OsAl [Pm-3m], 0.2 at.% excess Al / r2SCAN + transition-state theory with r2SCAN vibrations (remark: this method missed its lab check on diffusion in compounds; uses lower magnetic states in which it wasn't relaxed; a lower path may exist) / diffusion activation energy Q at 300 °C for net transport of entire formula units (not tracer diffusion) 3.84 eV / log10 D of whole formula units (D in cm²/s, net transport, not tracer) at 100 °C -56.0 / log10 D of whole formula units (D in cm²/s, net transport, not tracer) at 300 °C -37.9 / log10 D of whole formula units (D in cm²/s, net transport, not tracer) at 400 °C -32.8 / frequency factor D0 for net diffusion of complete formula units, not tracer diffusion 9e-05 cm²/s / formula-unit diffusion activation volume for net mass transport, not tracer diffusion 1.01 atomic volumes
Al3Ta [No. 139], tetragonal D0_22, Ta excess of 0.2 at.% / PBEsol + transition-state theory with r2SCAN vibrations (remark: the same calculation in r2SCAN missed its lab check on diffusion in compounds; a lower path may exist) / activation energy for net-transport (non-tracer) diffusion of whole formula units in the basal plane at 300 °C 2.40 eV / lg(D⊥c/(cm²/s)) for net, non-tracer transport of complete formula units, T = 100 °C -36.3 / lg(D⊥c/(cm²/s)) for net, non-tracer transport of complete formula units, T = 300 °C -25.0 / lg(D⊥c/(cm²/s)) for net, non-tracer transport of complete formula units, T = 400 °C -21.9
Mo3Al [No. 223], Al excess of 0.2 at.% / r2SCAN + transition-state theory with r2SCAN vibrations (remark: this method missed its lab check on diffusion in compounds; a lower path may exist) / diffusion activation energy Q at 300 °C for net transport of entire formula units (not tracer diffusion) 5.60 eV / log10 D of whole formula units (D in cm²/s, net transport, not tracer) at 100 °C -77.2 / log10 D of whole formula units (D in cm²/s, net transport, not tracer) at 300 °C -50.8 / log10 D of whole formula units (D in cm²/s, net transport, not tracer) at 400 °C -43.5 / frequency factor D0 for net diffusion of complete formula units, not tracer diffusion 0.03 cm²/s / formula-unit diffusion activation volume for net mass transport, not tracer diffusion 0.91 atomic volumes
TiSi [No. 62], Ti excess of 0.2 at.% / r2SCAN + transition-state theory with r2SCAN vibrations (remark: this method missed its lab check on diffusion in compounds; leaves out a mechanism that could be faster; uses lower magnetic states in which it wasn't relaxed; a lower path may exist) / local Arrhenius slope −kB ∂ln D/∂(1/T) at 300 °C for net-transport, non-tracer D of whole formula units along b 1.54 eV / log10 of the mass-transport (not tracer) diffusion coefficient of whole formula units in cm²/s at 100 °C along the b axis -26.0 / log10 of the mass-transport (not tracer) diffusion coefficient of whole formula units in cm²/s at 300 °C along the b axis -18.7 / log10 of the mass-transport (not tracer) diffusion coefficient of whole formula units in cm²/s at 400 °C along the b axis -16.7 / frequency factor of the diffusion coefficient for net transport of entire formula units in the b direction (not tracer diffusion) 7e-06 cm²/s / diffusional activation volume, net transport of stoichiometric formula units rather than tracer, b direction 0.30 atomic volumes
Al2Y [No. 227], stoichiometric compound / RPBE + transition-state theory with r2SCAN vibrations (remark: the same calculation in r2SCAN missed its lab check on diffusion in compounds; a lower path may exist) / diffusion activation energy Q at 300 °C for net transport of entire formula units (not tracer diffusion) 2.26 eV / log10 D of whole formula units (D in cm²/s, net transport, not tracer) at 100 °C -32.1 / log10 D of whole formula units (D in cm²/s, net transport, not tracer) at 300 °C -21.3 / log10 D of whole formula units (D in cm²/s, net transport, not tracer) at 400 °C -18.3
Al3Lu [Pm-3m], 0.2 at.% excess Al / r2SCAN + transition-state theory with r2SCAN vibrations (remark: this method missed its lab check on diffusion in compounds; a lower path may exist) / diffusion activation energy Q at 300 °C for net transport of entire formula units (not tracer diffusion) 3.72 eV / log10 D of whole formula units (D in cm²/s, net transport, not tracer) at 100 °C -51.1 / log10 D of whole formula units (D in cm²/s, net transport, not tracer) at 300 °C -33.6 / log10 D of whole formula units (D in cm²/s, net transport, not tracer) at 400 °C -28.7 / frequency factor D0 for net diffusion of complete formula units, not tracer diffusion 0.1 cm²/s / formula-unit diffusion activation volume for net mass transport, not tracer diffusion 1.60 atomic volumes
CuAl [No. 12], stoichiometric composition, β = 125° / r2SCAN + transition-state theory with r2SCAN vibrations (remark: this method missed its lab check on diffusion in compounds; leaves out a mechanism that could be faster; a lower path may exist) / activation energy for net-transport (non-tracer) diffusion of whole formula units along the c axis at 300 °C 2.02 eV / log10[Df.u. (cm² s⁻¹)] for net mass transport, not tracer diffusion, at 100 °C, ∥ c -27.6 / log10[Df.u. (cm² s⁻¹)] for net mass transport, not tracer diffusion, at 300 °C, ∥ c -18.1 / log10[Df.u. (cm² s⁻¹)] for net mass transport, not tracer diffusion, at 400 °C, ∥ c -15.5 / pre-exponential factor of the net-transport (non-tracer) diffusion coefficient of whole formula units along the c axis 0.5 cm²/s / activation volume of the effective mass-transport diffusion coefficient of complete formula units, non-tracer, ∥ c 0.52 atomic volumes
NbSi2 [No. 180], Nb excess of 0.2 at.% / PBEsol + transition-state theory with r2SCAN vibrations (remark: the same calculation in r2SCAN missed its lab check on diffusion in compounds; a lower path may exist) / activation energy for net-transport (non-tracer) diffusion of whole formula units along the c axis at 300 °C 2.23 eV / log10[Df.u. (cm² s⁻¹)] for net mass transport, not tracer diffusion, at 100 °C, ∥ c -33.1 / log10[Df.u. (cm² s⁻¹)] for net mass transport, not tracer diffusion, at 300 °C, ∥ c -22.6 / log10[Df.u. (cm² s⁻¹)] for net mass transport, not tracer diffusion, at 400 °C, ∥ c -19.7
Hf2Si [No. 140], stoichiometric compound / RPBE + transition-state theory with r2SCAN vibrations (remark: the same calculation in r2SCAN missed its lab check on diffusion in compounds; a lower path may exist) / activation energy for net-transport (non-tracer) diffusion of whole formula units along the c axis at 300 °C 5.35 eV / log10[Df.u. (cm² s⁻¹)] for net mass transport, not tracer diffusion, at 100 °C, ∥ c -72.5 / log10[Df.u. (cm² s⁻¹)] for net mass transport, not tracer diffusion, at 300 °C, ∥ c -47.3 / log10[Df.u. (cm² s⁻¹)] for net mass transport, not tracer diffusion, at 400 °C, ∥ c -40.3
NiSi2 [No. 225], Si excess of 0.2 at.% / r2SCAN + transition-state theory with r2SCAN vibrations (remark: this method missed its lab check on diffusion in compounds; which defect holds an off-stoichiometry is unsure; leaves out a mechanism that could be faster) / diffusion activation energy Q at 300 °C for net transport of entire formula units (not tracer diffusion) 2.30 eV / log10 D of whole formula units (D in cm²/s, net transport, not tracer) at 100 °C -32.8 / log10 D of whole formula units (D in cm²/s, net transport, not tracer) at 300 °C -21.9 / log10 D of whole formula units (D in cm²/s, net transport, not tracer) at 400 °C -18.9 / frequency factor D0 for net diffusion of complete formula units, not tracer diffusion 0.02 cm²/s / formula-unit diffusion activation volume for net mass transport, not tracer diffusion 0.41 atomic volumes
Al3V [I4/mmm], 0.2 at.% excess Al, D022 structure / RPBE + transition-state theory with r2SCAN vibrations (remark: the same calculation in r2SCAN missed its lab check on diffusion in compounds; a lower path may exist; uses lower magnetic states in which it wasn't relaxed) / activation energy for net-transport (non-tracer) diffusion of whole formula units along the c axis at 300 °C 4.42 eV / log10[Df.u. (cm² s⁻¹)] for net mass transport, not tracer diffusion, at 100 °C, ∥ c -58.7 / log10[Df.u. (cm² s⁻¹)] for net mass transport, not tracer diffusion, at 300 °C, ∥ c -37.8 / log10[Df.u. (cm² s⁻¹)] for net mass transport, not tracer diffusion, at 400 °C, ∥ c -32.1
Pt2Si [No. 139], Pt excess of 0.2 at.% / RPBE + transition-state theory with r2SCAN vibrations (remark: the same calculation in r2SCAN missed its lab check on diffusion in compounds; a lower path may exist) / activation energy for net-transport (non-tracer) diffusion of whole formula units along the c axis at 300 °C 2.82 eV / log10[Df.u. (cm² s⁻¹)] for net mass transport, not tracer diffusion, at 100 °C, ∥ c -39.2 / log10[Df.u. (cm² s⁻¹)] for net mass transport, not tracer diffusion, at 300 °C, ∥ c -26.0 / log10[Df.u. (cm² s⁻¹)] for net mass transport, not tracer diffusion, at 400 °C, ∥ c -22.3
RhAl [No. 221], Al excess of 0.2 at.% / RPBE + transition-state theory with r2SCAN vibrations (remark: the same calculation in r2SCAN missed its lab check on diffusion in compounds; a lower path may exist) / diffusion activation energy Q at 300 °C for net transport of entire formula units (not tracer diffusion) 3.46 eV / log10 D of whole formula units (D in cm²/s, net transport, not tracer) at 100 °C -47.8 / log10 D of whole formula units (D in cm²/s, net transport, not tracer) at 300 °C -31.5 / log10 D of whole formula units (D in cm²/s, net transport, not tracer) at 400 °C -27.0
Al3Nb [No. 139], tetragonal D0_22, Al excess of 0.2 at.% / r2SCAN + transition-state theory with r2SCAN vibrations (remark: this method missed its lab check on diffusion in compounds; leaves out a mechanism that could be faster; a lower path may exist) / activation energy for net-transport (non-tracer) diffusion of whole formula units in the basal plane at 300 °C 4.62 eV / lg(D⊥c/(cm²/s)) for net, non-tracer transport of complete formula units, T = 100 °C -63.6 / lg(D⊥c/(cm²/s)) for net, non-tracer transport of complete formula units, T = 300 °C -41.9 / lg(D⊥c/(cm²/s)) for net, non-tracer transport of complete formula units, T = 400 °C -35.8 / pre-exponential factor of the net-transport (non-tracer) diffusion coefficient of whole formula units in the basal plane 0.06 cm²/s / basal-plane activation volume for net diffusive transport of whole formula units (not tracer diffusion) 0.21 atomic volumes
Pd2Si [No. 189], Si excess of 0.2 at.% / r2SCAN + transition-state theory with r2SCAN vibrations (remark: this method missed its lab check on diffusion in compounds; the crystal distorts easily, so it may depend on the cell; a lower path may exist) / activation energy for net-transport (non-tracer) diffusion of whole formula units along the c axis at 300 °C 1.43 eV / activation volume of the effective mass-transport diffusion coefficient of complete formula units, non-tracer, ∥ c 0.79 atomic volumes
Cu2Al3 [No. 164], Cu excess of 0.2 at.% / PBEsol + transition-state theory with r2SCAN vibrations (remark: the same calculation in r2SCAN missed its lab check on diffusion in compounds; a lower path may exist) / activation energy for net-transport (non-tracer) diffusion of whole formula units in the basal plane at 300 °C 1.30 eV / lg(D⊥c/(cm²/s)) for net, non-tracer transport of complete formula units, T = 100 °C -18.6 / lg(D⊥c/(cm²/s)) for net, non-tracer transport of complete formula units, T = 300 °C -12.5 / lg(D⊥c/(cm²/s)) for net, non-tracer transport of complete formula units, T = 400 °C -10.8
Al2Lu [No. 227], Lu excess of 0.2 at.% / PBEsol + transition-state theory with r2SCAN vibrations (remark: the same calculation in r2SCAN missed its lab check on diffusion in compounds; a lower path may exist) / diffusion activation energy Q at 300 °C for net transport of entire formula units (not tracer diffusion) 1.86 eV / log10 D of whole formula units (D in cm²/s, net transport, not tracer) at 100 °C -29.0 / log10 D of whole formula units (D in cm²/s, net transport, not tracer) at 300 °C -20.2 / log10 D of whole formula units (D in cm²/s, net transport, not tracer) at 400 °C -17.8
Ru2Si [No. 62], Si excess of 0.2 at.% / PBEsol + transition-state theory with r2SCAN vibrations (remark: the same calculation in r2SCAN missed its lab check on diffusion in compounds; a lower path may exist) / local Arrhenius slope −kB ∂ln D/∂(1/T) at 300 °C for net-transport, non-tracer D of whole formula units along b 2.82 eV / log10 of the mass-transport (not tracer) diffusion coefficient of whole formula units in cm²/s at 100 °C along the b axis -41.6 / log10 of the mass-transport (not tracer) diffusion coefficient of whole formula units in cm²/s at 300 °C along the b axis -28.0 / log10 of the mass-transport (not tracer) diffusion coefficient of whole formula units in cm²/s at 400 °C along the b axis -24.4
Al3Ni [No. 62], Al excess of 0.2 at.% / RPBE + transition-state theory with r2SCAN vibrations (remark: the same calculation in r2SCAN missed its lab check on diffusion in compounds; leaves out a mechanism that could be faster; a lower path may exist) / activation energy for net-transport (non-tracer) diffusion of whole formula units along the c axis at 300 °C 2.37 eV / log10[Df.u. (cm² s⁻¹)] for net mass transport, not tracer diffusion, at 100 °C, ∥ c -33.6 / log10[Df.u. (cm² s⁻¹)] for net mass transport, not tracer diffusion, at 300 °C, ∥ c -22.5 / log10[Df.u. (cm² s⁻¹)] for net mass transport, not tracer diffusion, at 400 °C, ∥ c -19.4
Al3Li [No. 221], Al excess of 0.2 at.% / RPBE + transition-state theory with r2SCAN vibrations (remark: the same calculation in r2SCAN missed its lab check on diffusion in compounds; a lower path may exist) / diffusion activation energy Q at 300 °C for net transport of entire formula units (not tracer diffusion) 1.60 eV / log10 D of whole formula units (D in cm²/s, net transport, not tracer) at 100 °C -22.2 / log10 D of whole formula units (D in cm²/s, net transport, not tracer) at 300 °C -14.8 / log10 D of whole formula units (D in cm²/s, net transport, not tracer) at 400 °C -12.7
Rh2Si [No. 62], Rh excess of 0.2 at.% / r2SCAN + transition-state theory with r2SCAN vibrations (remark: this method missed its lab check on diffusion in compounds; a lower path may exist) / local Arrhenius slope −kB ∂ln D/∂(1/T) at 300 °C for net-transport, non-tracer D of whole formula units along b 2.97 eV / log10 of the mass-transport (not tracer) diffusion coefficient of whole formula units in cm²/s at 100 °C along the b axis -43.2 / log10 of the mass-transport (not tracer) diffusion coefficient of whole formula units in cm²/s at 300 °C along the b axis -29.6 / log10 of the mass-transport (not tracer) diffusion coefficient of whole formula units in cm²/s at 400 °C along the b axis -25.6 / frequency factor of the diffusion coefficient for net transport of entire formula units in the b direction (not tracer diffusion) 0.0004 cm²/s / diffusional activation volume, net transport of stoichiometric formula units rather than tracer, b direction 0.90 atomic volumes
HfAl [No. 63], Al excess of 0.2 at.% / RPBE + transition-state theory with r2SCAN vibrations (remark: the same calculation in r2SCAN missed its lab check on diffusion in compounds; a lower path may exist) / activation energy for net-transport (non-tracer) diffusion of whole formula units along the c axis at 300 °C 3.62 eV / log10[Df.u. (cm² s⁻¹)] for net mass transport, not tracer diffusion, at 100 °C, ∥ c -51.1 / log10[Df.u. (cm² s⁻¹)] for net mass transport, not tracer diffusion, at 300 °C, ∥ c -34.3 / log10[Df.u. (cm² s⁻¹)] for net mass transport, not tracer diffusion, at 400 °C, ∥ c -29.6
CoSi2 [No. 225], Si excess of 0.2 at.% / RPBE + transition-state theory with r2SCAN vibrations (remark: the same calculation in r2SCAN missed its lab check on diffusion in compounds; a lower path may exist) / diffusion activation energy Q at 300 °C for net transport of entire formula units (not tracer diffusion) 2.70 eV
Ru2Al3 [No. 139], Ru excess of 0.2 at.% / PBEsol + transition-state theory with r2SCAN vibrations (remark: the same calculation in r2SCAN missed its lab check on diffusion in compounds; a lower path may exist; uses lower magnetic states in which it wasn't relaxed) / activation energy for net-transport (non-tracer) diffusion of whole formula units along the c axis at 300 °C 3.50 eV / log10[Df.u. (cm² s⁻¹)] for net mass transport, not tracer diffusion, at 100 °C, ∥ c -49.3 / log10[Df.u. (cm² s⁻¹)] for net mass transport, not tracer diffusion, at 300 °C, ∥ c -32.8 / log10[Df.u. (cm² s⁻¹)] for net mass transport, not tracer diffusion, at 400 °C, ∥ c -28.2
Ta2Si [No. 140], stoichiometric compound / PBEsol + transition-state theory with r2SCAN vibrations (remark: the same calculation in r2SCAN missed its lab check on diffusion in compounds; a lower path may exist) / activation energy for net-transport (non-tracer) diffusion of whole formula units along the c axis at 300 °C 5.83 eV / log10[Df.u. (cm² s⁻¹)] for net mass transport, not tracer diffusion, at 100 °C, ∥ c -79.1 / log10[Df.u. (cm² s⁻¹)] for net mass transport, not tracer diffusion, at 300 °C, ∥ c -51.7 / log10[Df.u. (cm² s⁻¹)] for net mass transport, not tracer diffusion, at 400 °C, ∥ c -44.1
Al3Ti [I4/mmm], 0.2 at.% excess Ti, D022 structure / r2SCAN + transition-state theory with r2SCAN vibrations (remark: this method missed its lab check on diffusion in compounds; uses lower magnetic states in which it wasn't relaxed) / activation energy for net-transport (non-tracer) diffusion of whole formula units in the basal plane at 300 °C 3.19 eV / lg(D⊥c/(cm²/s)) for net, non-tracer transport of complete formula units, T = 100 °C -45.7 / lg(D⊥c/(cm²/s)) for net, non-tracer transport of complete formula units, T = 300 °C -30.7 / lg(D⊥c/(cm²/s)) for net, non-tracer transport of complete formula units, T = 400 °C -26.5 / pre-exponential factor of the net-transport (non-tracer) diffusion coefficient of whole formula units in the basal plane 0.002 cm²/s / basal-plane activation volume for net diffusive transport of whole formula units (not tracer diffusion) 1.01 atomic volumes
Ni2Al3 [No. 164], Al excess of 0.2 at.% / RPBE + transition-state theory with r2SCAN vibrations (remark: the same calculation in r2SCAN missed its lab check on diffusion in compounds; leaves out a mechanism that could be faster; a lower path may exist) / activation energy for net-transport (non-tracer) diffusion of whole formula units along the c axis at 300 °C 2.68 eV / log10[Df.u. (cm² s⁻¹)] for net mass transport, not tracer diffusion, at 100 °C, ∥ c -40.4 / log10[Df.u. (cm² s⁻¹)] for net mass transport, not tracer diffusion, at 300 °C, ∥ c -27.5 / log10[Df.u. (cm² s⁻¹)] for net mass transport, not tracer diffusion, at 400 °C, ∥ c -24.0
CaSi2 [No. 166], stoichiometric compound / RPBE + transition-state theory with r2SCAN vibrations (remark: the same calculation in r2SCAN missed its lab check on diffusion in compounds; a lower path may exist) / activation energy for net-transport (non-tracer) diffusion of whole formula units along the c axis at 300 °C 5.37 eV / log10[Df.u. (cm² s⁻¹)] for net mass transport, not tracer diffusion, at 100 °C, ∥ c -68.8 / log10[Df.u. (cm² s⁻¹)] for net mass transport, not tracer diffusion, at 300 °C, ∥ c -43.5 / log10[Df.u. (cm² s⁻¹)] for net mass transport, not tracer diffusion, at 400 °C, ∥ c -36.5
VSi2 [No. 180], Si excess of 0.2 at.% / PBEsol + transition-state theory with r2SCAN vibrations (remark: the same calculation in r2SCAN missed its lab check on diffusion in compounds; leaves out a mechanism that could be faster; a lower path may exist) / activation energy for net-transport (non-tracer) diffusion of whole formula units along the c axis at 300 °C 4.48 eV / log10[Df.u. (cm² s⁻¹)] for net mass transport, not tracer diffusion, at 100 °C, ∥ c -63.6 / log10[Df.u. (cm² s⁻¹)] for net mass transport, not tracer diffusion, at 300 °C, ∥ c -42.4 / log10[Df.u. (cm² s⁻¹)] for net mass transport, not tracer diffusion, at 400 °C, ∥ c -36.5
Cu3Al [Pmmn], 0.2 at.% excess Cu, with the a axis shorter than b / PBEsol + transition-state theory with r2SCAN vibrations (remark: the same calculation in r2SCAN missed its lab check on diffusion in compounds; leaves out a mechanism that could be faster; a lower path may exist) / local Arrhenius slope −kB ∂ln D/∂(1/T) at 300 °C for net-transport, non-tracer D of whole formula units along b 2.58 eV / log10 of the mass-transport (not tracer) diffusion coefficient of whole formula units in cm²/s at 100 °C along the b axis -32.1 / log10 of the mass-transport (not tracer) diffusion coefficient of whole formula units in cm²/s at 300 °C along the b axis -21.0 / log10 of the mass-transport (not tracer) diffusion coefficient of whole formula units in cm²/s at 400 °C along the b axis -17.7
ZrAl [No. 63], Zr excess of 0.2 at.% / RPBE + transition-state theory with r2SCAN vibrations (remark: the same calculation in r2SCAN missed its lab check on diffusion in compounds; a lower path may exist) / local Arrhenius slope −kB ∂ln D/∂(1/T) at 300 °C for net-transport, non-tracer D of whole formula units along b 3.96 eV / log10 of the mass-transport (not tracer) diffusion coefficient of whole formula units in cm²/s at 100 °C along the b axis -55.2 / log10 of the mass-transport (not tracer) diffusion coefficient of whole formula units in cm²/s at 300 °C along the b axis -36.5 / log10 of the mass-transport (not tracer) diffusion coefficient of whole formula units in cm²/s at 400 °C along the b axis -31.3
Ni3Si [No. 221], Ni excess of 0.2 at.% / r2SCAN + transition-state theory with r2SCAN vibrations (remark: this method missed its lab check on diffusion in compounds; uses lower magnetic states in which it wasn't relaxed) / diffusion activation energy Q at 300 °C for net transport of entire formula units (not tracer diffusion) 3.27 eV / log10 D of whole formula units (D in cm²/s, net transport, not tracer) at 100 °C -46.0 / log10 D of whole formula units (D in cm²/s, net transport, not tracer) at 300 °C -30.6 / log10 D of whole formula units (D in cm²/s, net transport, not tracer) at 400 °C -26.3 / frequency factor D0 for net diffusion of complete formula units, not tracer diffusion 0.01 cm²/s / formula-unit diffusion activation volume for net mass transport, not tracer diffusion 0.90 atomic volumes